Computed values

We ran r2SCAN meta-GGA on an O atom (bonded to 1 In, 1 Ga and 2 Zn; 2.91 Å from the defect) at an O vacancy holding one H (charge +1; as H on metal; the missing O was bonded to 1 Ga and 2 Zn; nearest metals Ga at 1.7 Å, Zn at 1.8 Å, Zn at 2.4 Å, Zn at 3.3 Å and Zn at 3.4 Å) in amorphous InGaZnO4 of low density (5.53 g/cm³) (remark: such values missed their lab check; a learned potential made the glass) and found that its oxygen-17 quadrupolar coupling C_Q is 2.78 MHz and its asymmetry parameter of the nuclear quadrupole interaction is 0.39.